DFT results

formula & theory & breaking Ru-H bond distance at the TS [Å] & ν‡ (magnitude of the imaginary frequency, fixed slab) [1/cm] & net charge on the adsorbate at the saddle point (Bader partitioning) [e] & zero-point energy contribution to the forward activation barrier [eV] \\
\hline
RuH(PF$_{3}$)* → Ru(PF$_{3}$)* + H* on Ru(0001) & rev-vdW-DF2 & 2.15 & 138 & -0.24 & -0.05 \\
*RuH$_{2}$ → *RuH + *H on RuAl(100) (Al-terminated) & rev-vdW-DF2 & 2.85 & 160 & -2.13 & -0.11 \\